Compound & Symmetry & Case & Functional & Remark & Result \\
\hline
amorphous SiO$_2$ with 1.4 free OH groups per square nanometre & - & reaction Si(hfac)2* + Hhfac(g) → Si(hfac)3* + H* (on O) at a top Si atom (originally bonded to 4 O), cell area 1.45 nm² & rev-vdW-DF2//r²SCAN+rVV10 & not checked against measurements; a state is an ion pair, not a neutral adsorbed molecule; a state may be metastable; another Si also takes a fifth neighbour, which the equation doesn't show; crowded by its periodic images; one patch of a glass that a learned potential made; the site is in a strained three-membered ring; the surface is metastable, as it has a lower form & ligand-uptake reaction energy -0.57 eV \\
dissociation of adsorbed SiH$_3$Cl into adsorbed SiH$_2$Cl and H on the Br-covered, Si-terminated TaSi$_2$(10-12) surface (7.9 Br nm⁻²) & - & A = 1.53 nm² & harmonic transition-state theory on RPBE//rev-vdW-DF2 & the surface itself rearranges; the layer rearranges into a higher form than its reference, and a lower one may exist; an adsorbed state may be short-lived; the layer has a lower arrangement that the search missed; may include a further rebuilding of the surface & log10 of the reverse rate constant in s⁻¹ at 300 °C, per site at unit coverages 4.7 \\
reaction Mo((CH3)3CN)2(N(CH3)2)2(g) + 2 SiH2I2(g) → MoSi2(s) + 2 CH3C(CH2)CH3(g) + 2 CH3NCH2(g) + 4 H2(g) + 2 I2(g) + N2(g) & - & - & RPBE//rev-vdW-DF2 & this method missed its lab check, putting depositions too far uphill & electronic contribution to the reaction energy 3.81 eV; Δ$_r$G at 200 °C, p$_i$ = 1 bar for every gas -2.13 eV; Δ$_r$G at 300 °C, p$_i$ = 1 bar for every gas -3.19 eV; Δ$_r$G at 400 °C, p$_i$ = 1 bar for every gas -4.25 eV \\
ZnO & P63mc & cleavage on the (0001) plane, wurtzite structure & r²SCAN & this method missed its lab check; may depend on the slab's thickness; leaves out plastic flow and lattice trapping & Griffith critical stress intensity factor K_Ic 0.66 MPa m^0.5 \\
AlN(0001) surface with three F atoms per four surface Al atoms & - & C atom (bonded to 3 H and C; C-C 1.47 Å) of intact adsorbed acetylacetone (enol), 1.00 nm⁻² coverage & PBEsol ΔSCF on r²SCAN+rVV10 geometries & its lab check passed, but had no case like this; the slab has an unscreened polarization field; the slab's own field lowers the top's lines by roughly 0.55 eV against the substrate's; a bond of the surface opens & C 1s core ionization energy (relative to the vacuum level of the surface with no adsorbate, calibrated using one experimental peak) 290.58 eV \\
amorphous Ga-Zn oxide (Ga:Zn = 2:1) & - & O atom (bonded to 3 Ga; 3.55 Å from the defect) at interstitial H (charge -1; as H on metal; nearest metals Ga at 1.6 Å, Ga at 2.5 Å, Ga at 2.9 Å, Ga at 3.0 Å and Ga at 3.2 Å) & r²SCAN & not checked against measurements; a learned potential made the glass; usually not the lowest form at this charge; without the cell's charged background, about 0.2 eV higher per unit of positive charge; with the core hole its sign may differ & O 1s binding energy shift in the initial-state approximation, relative to the O mean in the pristine film -0.21 eV; change in the atom's initial-state O 1s binding energy on introducing the defect -0.55 eV \\
solid Gd(hmds)(C10H9)2 (C10H9 has SMILES Cc1cc2cccc[c-]2c1) & - & crystalline molecular solid, P21/c symmetry, primitive-cell Z = 4 & r²SCAN+rVV10//rev-vdW-DF2 & the same calculation in rev-vdW-DF2 missed its lab check on differences between like compounds & sublimation energy excluding zero-point and thermal contributions 151.9 kJ/mol; ΔH$_{subl}$ at 298 K (est., static energy less 2RT) 146.9 kJ/mol \\
amorphous In-Ga oxide (In:Ga = 1:2) & - & O atom (bonded to 2 In and 2 Ga; 3.44 Å from the defect) at interstitial H (charge -1; as a hydroxyl; nearest metals Ga at 2.4 Å, In at 2.7 Å, Ga at 2.8 Å, Ga at 3.1 Å and Ga at 3.2 Å) & r²SCAN & such values missed their lab check; a learned potential made the glass; metals trap two of the electrons, and in HSE06 such forms are almost never as stable as charge +1; includes a lasting rearrangement of the glass & nuclear quadrupole coupling constant C_Q of ¹⁷O -1.87 MHz; EFG tensor asymmetry 0.49 \\
amorphous In-Ga mixed oxide with a molar In-to-Ga ratio of 2:1 & - & O atom (bonded to 2 In and 1 Ga at 1.84 to 2.10 Å), pristine, quenched model 7 & r²SCAN with semicore states & such values missed their lab check; a learned potential made the glass & nuclear quadrupole coupling constant C_Q of ¹⁷O 5.50 MHz \\
Ir-Al compound IrAl & Pm-3m, #221 & vacancy-assisted Pt migration, substitutional on the Ir site, paired with V_Ir & r²SCAN & not checked against measurements; the ideal crystal is unstable in this method; an upper bound; activation energies built on it missed their lab check & E$_m$ (3D) 4.98 eV; maximum saddle-point energy of the dopant-moving jumps, with the lowest dopant–vacancy pair as zero 3.78 eV \\
wurtzite BeO & P63mc & Sb on Be's site, charge +3, no free-carrier scattering, 1e20 defects/cm³, 300 K, relaxation-time approximation & r²SCAN + T-matrix and Boltzmann transport & this method missed its lab check on dopants that give free carriers; the defect's scattering is probably a little low; its structure depends on the supercell's size & phonon frequency at 50% cumulative lattice thermal conductivity 10 THz; phonon mean free path Λ corresponding to a normalized cumulative thermal conductivity of 50% 27 nm \\
amorphous phase of In-Ga-Zn-O with 10:1:1 cation stoichiometry & - & O atom (bonded to 4 In; 2.72 Å from the defect) at an O vacancy (charge +2; the missing O was bonded to 4 In; nearest metals In at 2.1 Å, In at 2.4 Å, In at 2.4 Å, In at 2.7 Å and In at 3.6 Å) & LAK on r²SCAN geometries & such values missed their lab check; a learned potential made the glass; the sign means little, as η is near 1 & nuclear quadrupole coupling constant C_Q of ¹⁷O 2.20 MHz \\
single Pt adatom on a WS$_2$ monolayer & - & - & transition-state theory on HSE06//r²SCAN+rVV10 with r²SCAN+rVV10's prefactor & the same calculation in r2SCAN+rVV10 missed its lab check on barriers & rate constant k$_{hop}$(25 °C) per path, easiest direction 87000 s⁻¹; rate constant k$_{hop}$(100 °C) per path, easiest direction 3.3e+06 s⁻¹; rate constant k$_{hop}$(250 °C) per path, easiest direction 2e+08 s⁻¹; rate constant k$_{hop}$(400 °C) per path, easiest direction 2e+09 s⁻¹ \\
m-Hf$_{0.5}$Zr$_{0.5}$O$_2$ (space group P21/c) with uncompensated oxygen vacancies at 3.12% of oxygen sites & - & lattice-matched to the polar phase's (001) plane under -2% biaxial strain, own minimum-energy orientation, cation disorder from a single Hf$_{16}$Zr$_{16}$O$_{62}$ SQS & LDA & not checked against measurements & pseudocubic short-axis length 4.898 Å; b$_{pc}$ (a$_{pc}$ ≤ b$_{pc}$ ≤ c$_{pc}$) 5.091 Å; maximum pseudocubic lattice parameter 5.281 Å \\
clean Pt(111) & - & C atom (in CH3Ga; bonded to 3 H and Ga) of reacted GaMe3 (split into CH3Ga (on Pt) and 2 × CH3 (on Pt)), 0.94 nm⁻² coverage & r²SCAN ΔSCF on r²SCAN+rVV10 geometries & its lab check passed, but had no case like this; other products may be lower & C 1s binding energy (referenced to the Fermi level, calibrated to one measured line) 283.58 eV \\
near-interface Si dangling-bond defect backed by one Si and two O in SiO$_2$ on Si(110) & - & 1.4 Å into the amorphous SiO2 from interface 1, total charge 0, reaction: Si-H + HCl → Si-Cl + H2 & r²SCAN+rVV10 & one path at one site in one model; the products have a lower arrangement; not checked against measurements & reverse reaction barrier 1.63 eV; reaction energy (negative = exothermic) -0.36 eV \\
reactant complex of the gas-phase addition Mo((CH3)3CN)2(N(CH3)2)2 + N2H4 → Mo((CH3)3CNH)((CH3)3CN)(N(CH3)2)2(NH2NH) & - & total electron spin 0 & ωB97M-V//ωB97X-D3(BJ) & not checked against measurements & enthalpy relative to the separated reactants at 298 K -24.7 kJ/mol \\
Mn diffusion along the Σ7 (21-30)[0001] symmetric tilt grain boundary in hcp Ru & - & - & r²SCAN & this method missed its lab check; may depend on the cell's width & activation energy in the easiest direction minus the bulk value -2.43 eV; effective boundary activation energy with segregation, Q$_{gb}$ + E$_{seg}$, minus the bulk activation energy (lowest-Q direction) -3.15 eV \\
alpha-Si$_3$N$_4$ & P31c, #159 & Re$_\text{Si}$, 6c Wyckoff site, 4 N neighbors, mean distance 1.74 Å & r²SCAN & - & r$_{min}$(Re–N), charge state q = -4 1.81 Å; Re dopant offset from the lattice site at q = -4 1.01 Å \\
amorphous phase of In-Ga-Zn-O with 5:1:3 cation stoichiometry & - & Zn atom (bonded to 4 O and 1 H; to 4 O without the defect; 2.03 Å from the defect) at two interstitial H from a split H2 (charge 0; as one H on metal and a hydroxyl; the metals nearest to either H are Zn at 1.7 Å, Zn at 2.0 Å, In at 2.5 Å, In at 2.6 Å and In at 2.6 Å) & r²SCAN & such values missed their lab check; a learned potential made the glass & ⁶⁷Zn quadrupolar coupling constant C_Q 14.6 MHz; EFG tensor asymmetry 0.75 \\
HfO$_2$ (hafnium oxide) & Pca2$_1$, #29 & W$_\text{Hf}$, spin state with total moment 1 μB for defect charge -3 and 0 μB for defect charge -4 & r²SCAN & such energies were too low in their lab check & Franck-Condon photoionization energy for electron release from charge -4 1.45 eV; vertical emission energy for radiative hole capture at charge state -4 3.49 eV \\
clean Cu(111) & - & surface Cu atom (bonded to 9 Cu, and to Cl of the adsorbate; level with the adsorbate-free surface's top heavy atom; one of 3 alike) beside the adsorbed product of the step BCl3 → BCl2* + Cl*, 1.14 nm⁻² coverage & r²SCAN+rVV10 & the product may have lower forms & length of the shortest copper–copper bond 2.45 Å; longest Cu–Cu bond length 2.62 Å; Cu(surface)-Cl(adsorbate) bond distance 2.35 Å \\
zinc-blende GaP & F-43m, #216 & Os$_\text{Ga}$, spin state with total moment 1 μB for defect charge 0 and 2 μB for defect charge -1 & r²SCAN & the spin is unsure; such values missed their lab check & luminescence band width at 0 K for capture of an electron by the defect with charge 0 0.14 eV; luminescence band width at 0 K for capture of a hole by the defect with charge -1 0.14 eV \\
gaseous VCl2(OSiMe3) & - & name: dichloro(trimethylsiloxo)vanadium & ωB97M-V//ωB97X-D3(BJ) & not checked against measurements & adiabatic ionization energy (AIE) 8.38 eV \\
O_i defect in amorphous In-Zn oxide, cation ratio In:Zn = 5:1 & - & site where the defect resides as a peroxide in charge state 0, first O coordinated by In (2.13, 2.21 Å), second O by In (2.14, 2.33, 2.63 Å), Fermi level at the conduction band minimum, relative to ½O$_2$ & HSE06 (relaxed in HSE06) & a learned potential made the glass; not checked against measurements, and a related check on crystals missed; one site in one model; includes a lasting rearrangement of the glass & formation energy of the defect in the -1 charge state 0.97 eV; formation energy of the defect in the -2 charge state 0.07 eV \\
bare p(2×2) buckled-dimer (100) surface of silicon modified by adding 6.8 HCl per square nanometer & - & recoil ejection of H from the surface, single recoil event of 3.861 eV, H knocked outward at 0° to the surface normal, starting 1.87 Å below the highest atom, 1 H-Si bond to the substrate, 1.18 nm² supercell at 0 K & r²SCAN molecular dynamics & - & normal translational energy E$_n$ of H at time 50.95 fs 0.10 eV \\
zircon-type HfSiO$_4$ & - & Al$_\text{Si}$-Ti$_\text{Hf}$ pair, charge +1, spin 1, about C1 symmetry, nucleus: Al with 4 O at 1.69 to 1.80 Å, part of the defect, 1.8 Å from the atom with the most spin & HSE06 & - & ²⁷Al nuclear quadrupole coupling constant (NQCC) -14.4 MHz; asymmetry parameter of the electric-field-gradient (EFG) tensor 0.60; local spin population from Voronoi analysis -0.006 electrons; s contribution to the site's PAW-sphere spin magnetisation -0.005 electrons; l = 1 component of the spin population in the atom's PAW sphere -0.010 electrons; d-orbital spin population in the atom's PAW sphere 0.002 electrons \\
the reactant complex of the gas-phase abstraction Cu(iPr-amd) + Cl → Cu(CH3CH(CH3)NC(CH2)NCH(CH3)CH3) + HCl & - & doublet; iPr-amd: N,N'-diisopropylacetamidinate & ωB97M-V//ωB97X-D3(BJ) & not checked against measurements & enthalpy relative to the separated reactants at 298 K -323.5 kJ/mol \\
cubic diamond (C) & - & Ge$_\text{C}$-Mg$_\text{C}$ pair, spin state with total moment 0 μB for defect charge 0 and 1 μB for defect charge -1 & DD-r²SCAN & it has rearranged away from the named sites & (-1/0) level relative to the valence band maximum 4.56 eV; (-1/0) level's depth below the conduction band minimum 1.03 eV \\
the reaction Zr(CH3O)* + H* → Zr* + CH3OH* on Al-terminated D023-ZrAl3(110) & - & - & rev-vdW-DF2 & the saddle is only one stage's, and another may be higher; DFT didn't follow the whole path & length of the breaking Zr-O bond in the transition state 3.04 Å; TS O···H distance (bond formation) 0.98 Å; transition-state imaginary-mode wavenumber with immobile slab atoms, sign dropped 40 1/cm; net atomic Bader charges summed over the adsorbate in the transition state 0.48 e; ZPVE correction to the forward barrier height 0.14 eV \\
1L AgBiP$_2$S$_6$ (CuInP$_2$S$_6$ prototype) & - & relaxed from a polar start, dipole up & GGA-PBEsol & not checked against measurements & a-axis lattice constant 6.313 Å; vertical centre-to-centre distance between the highest and lowest atoms 3.40 Å; perpendicular 2D polarization P$_⊥$ (positive from bottom to top) 0.900 pC/m; electric potential of the vacuum above relative to the vacuum below 0.101 V \\
the gas-phase dissociative electron attachment e⁻ + AsMe2(NiPr2) → AsMe(NiPr2)⁻ + CH3 & - & - & r²SCAN-D4//ωB97X-D3(BJ) & not checked against measurements & thermodynamic threshold (T = 0 K) 1.64 eV \\